First-principles data

LaNiGa2 (131) in Cmcm | PET-MAD | non-dissociative CH4 adsorption energy for structures optimised and evaluated with a machine-learning interatomic potential -0.36 eV